Simulation summary

r²SCAN predicts that a Zn atom (bonded to 4 O; 3.88 Å from the defect) at an O vacancy holding two H (charge 0; as two H on metals; the missing O was bonded to 3 Ga; nearest metals Ga at 1.6 Å, Ga at 2.1 Å, Ga at 2.8 Å, Ga at 2.9 Å and Zn at 3.3 Å) in amorphous InGaZnO4 quenched at 3 K/ps (remark: such values missed their lab check; a learned potential made the glass; includes a lasting rearrangement of the glass) has a quadrupole coupling C_Q of ⁶⁷Zn of -22.3 MHz and a field-gradient asymmetry η of 0.27.